DFT results

CaAg2Zn2 [I4/mmm]; PBEsol (remark: without LO-TO splitting); highest zone-center phonon 218 cm⁻¹
NiCuTe [F-43m], -3% biaxial strain parallel to (001); HSE06 (remark: doubtful: the k-mesh, or the interpolation on it, may be too coarse; without LO-TO splitting); highest zone-center phonon 232 cm⁻¹